First-principles data

| crystal | space group | system | theory | remark | result |
|---|---|---|---|---|---|
| MgO | Fm-3m | Li on Mg's site next to a vacancy of Mg, in its lowest form at each charge | DD-r2SCAN | the supercell may bias an open shell's anisotropy; not checked against measurements | lower bound over defect orientations of the formation energy change per unit tensile biaxial strain in the (001) plane, defect charge 0 -103 meV/%; biaxial strain coefficient of the defect formation energy ((001) plane, tensile positive), highest value over all orientations, charge state 0 8 meV/%; rate of change of the formation energy with uniaxial-stress tensile strain along [110], q = 0, lowest value over orientations -48 meV/%; rate of change of the formation energy with uniaxial-stress tensile strain along [110], q = 0, highest value over orientations 50 meV/% |
| bixbyite In2O3 | Ia-3 | Cu on In's site, in its lowest form at each charge | DD-r2SCAN | the supercell may bias an open shell's anisotropy; not checked against measurements | min. slope of formation energy vs. (001) biaxial tensile strain across orientational variants of the defect, q = -1, EF = VBM 18 meV/%; biaxial strain coefficient of the defect formation energy ((001) plane, tensile positive), highest value over all orientations, charge state -1, Fermi energy at the valence-band edge 47 meV/%; rate of change of the formation energy with uniaxial-stress tensile strain along [110], q = -1, Fermi energy at the valence band edge, lowest value over orientations -24 meV/%; upper limit over orientations of the formation energy vs. tensile strain slope, uniaxial stress along [110], charge -1, Fermi energy at the valence band edge 56 meV/% |
| beta-trisilicon tetranitride | - | P–vacancy defect pair (P_Si–V_N), ground-state configuration in each charge state | HSE06 | the supercell may bias an open shell's anisotropy; not checked against measurements | slope of defect formation energy vs. (001) biaxial tensile strain, charge state -3, Fermi level at VBM -61 meV/%; rate of change of the formation energy with uniaxial-stress tensile strain along [100], q = -3, Fermi energy at the valence band edge, lowest value over orientations -42 meV/%; upper limit over orientations of the formation energy vs. tensile strain slope, uniaxial stress along [100], charge -3, Fermi energy at the valence band edge 25 meV/% |
| monoclinic ZrO2 | P21/c | Os on Zr's site, in its lowest form at each charge | r²SCAN | the supercell may bias an open shell's anisotropy; not checked against measurements | slope of defect formation energy vs. (001) biaxial tensile strain, charge state +1, Fermi level at VBM 142 meV/%; first derivative of the defect formation energy with respect to tensile strain, [100] uniaxial stress, q = +1, Fermi level pinned at the top of the valence band 37 meV/% |
| monoclinic hafnium(IV) oxide | No. 14 | Mn replacing Hf (Mn_Hf), ground-state configuration in each charge state | DD-r2SCAN | the supercell may bias an open shell's anisotropy; not checked against measurements | slope of defect formation energy vs. (001) biaxial tensile strain, charge state -2, Fermi level at VBM -113 meV/%; first derivative of the defect formation energy with respect to tensile strain, [100] uniaxial stress, q = -2, Fermi level pinned at the top of the valence band -109 meV/% |
| HfZrO4 (hafnium zirconate) | No. 7 | W–H defect pair (W_Hf–H_i), alloy with ordered site occupancies, energetically preferred defect structure taken separately for each charge | DD-r2SCAN | the supercell may bias an open shell's anisotropy; not checked against measurements | slope of defect formation energy vs. (001) biaxial tensile strain, charge state +1, Fermi level at VBM 20 meV/%; first derivative of the defect formation energy with respect to tensile strain, [100] uniaxial stress, q = +1, Fermi level pinned at the top of the valence band -12 meV/% |
| InGaZnO4 | P2/m | Li on Zn's site next to interstitial F, with its cations ordered, in its lowest form at each charge | HSE06 | the supercell may bias an open shell's anisotropy; not checked against measurements | slope of defect formation energy vs. (001) biaxial tensile strain, charge state -1, Fermi level at VBM -222 meV/%; first derivative of the defect formation energy with respect to tensile strain, [100] uniaxial stress, q = -1, Fermi level pinned at the top of the valence band -65 meV/% |
| hexagonal lanthanum sesquioxide | No. 164 | Cr replacing La (Cr_La), ground-state configuration in each charge state | DD-r2SCAN | the supercell may bias an open shell's anisotropy; not checked against measurements | slope of defect formation energy vs. (001) biaxial tensile strain, charge state +1, Fermi level at VBM 217 meV/%; first derivative of the defect formation energy with respect to tensile strain, [100] uniaxial stress, q = +1, Fermi level pinned at the top of the valence band 42 meV/% |
| zircon (ZrSiO4) | - | O vacancy (V_O), ground-state configuration in each charge state | r²SCAN | the supercell may bias an open shell's anisotropy; not checked against measurements | slope of defect formation energy vs. (001) biaxial tensile strain, charge state -1, Fermi level at VBM -9 meV/%; rate of change of the formation energy with uniaxial-stress tensile strain along [100], q = -1, Fermi energy at the valence band edge, lowest value over orientations -38 meV/%; upper limit over orientations of the formation energy vs. tensile strain slope, uniaxial stress along [100], charge -1, Fermi energy at the valence band edge 30 meV/% |
| rutile tin(IV) oxide | No. 136 | W replacing Sn (W_Sn), ground-state configuration in each charge state | r²SCAN | the supercell may bias an open shell's anisotropy; not checked against measurements | slope of defect formation energy vs. (001) biaxial tensile strain, charge state +1, Fermi level at VBM 93 meV/%; first derivative of the defect formation energy with respect to tensile strain, [100] uniaxial stress, q = +1, Fermi level pinned at the top of the valence band 19 meV/% |
| rhombohedral lanthanum aluminium oxide | - | Mg replacing Al (Mg_Al), ground-state configuration in each charge state | DD-r2SCAN | rough, as the host's stress is far from linear; the supercell may bias an open shell's anisotropy; not checked against measurements | strain derivative of the formation energy in charge state 0 under tensile biaxial strain in the (001) plane -209 meV/%; rate of change of the formation energy with uniaxial-stress tensile strain along [100], q = 0, lowest value over orientations -51 meV/%; rate of change of the formation energy with uniaxial-stress tensile strain along [100], q = 0, highest value over orientations -48 meV/% |
| theta-aluminum(III) oxide | - | N replacing O (N_O), ground-state configuration in each charge state | DD-r2SCAN | the supercell may bias an open shell's anisotropy; not checked against measurements | strain derivative of the formation energy in charge state 0 under tensile biaxial strain in the (001) plane -87 meV/%; strain coefficient of the formation energy for uniaxial stress along [100], tension positive, charge state q = 0 -28 meV/% |
| anatase titanium(IV) oxide | - | Ni replacing Ti (Ni_Ti), ground-state configuration in each charge state | HSE06 | the supercell may bias an open shell's anisotropy; not checked against measurements | slope of defect formation energy vs. (001) biaxial tensile strain, charge state -1, Fermi level at VBM -111 meV/%; first derivative of the defect formation energy with respect to tensile strain, [100] uniaxial stress, q = -1, Fermi level pinned at the top of the valence band -44 meV/% |
| cubic yttrium sesquioxide | No. 206 | N replacing O (N_O), ground-state configuration in each charge state | DD-r2SCAN | the supercell may bias an open shell's anisotropy; not checked against measurements | lower bound over defect orientations of the formation energy change per unit tensile biaxial strain in the (001) plane, defect charge 0 -36 meV/%; biaxial strain coefficient of the defect formation energy ((001) plane, tensile positive), highest value over all orientations, charge state 0 -16 meV/%; rate of change of the formation energy with uniaxial-stress tensile strain along [110], q = 0, lowest value over orientations -33 meV/%; rate of change of the formation energy with uniaxial-stress tensile strain along [110], q = 0, highest value over orientations 4 meV/% |
| monoclinic gallium sesquioxide | - | Ge–vacancy defect pair (Ge_Ga–V_Ga), ground-state configuration in each charge state | r²SCAN | the supercell may bias an open shell's anisotropy; not checked against measurements | strain derivative of the formation energy in charge state 0 under tensile biaxial strain in the (001) plane 231 meV/%; strain coefficient of the formation energy for uniaxial stress along [100], tension positive, charge state q = 0 4 meV/% |
| alpha-quartz silicon(IV) oxide | No. 154 | Ag interstitial (Ag_i), ground-state configuration in each charge state | r²SCAN | the supercell may bias an open shell's anisotropy; not checked against measurements | slope of defect formation energy vs. (001) biaxial tensile strain, charge state +2, Fermi level at VBM -54 meV/%; rate of change of the formation energy with uniaxial-stress tensile strain along [100], q = +2, Fermi energy at the valence band edge, lowest value over orientations -44 meV/%; upper limit over orientations of the formation energy vs. tensile strain slope, uniaxial stress along [100], charge +2, Fermi energy at the valence band edge 19 meV/% |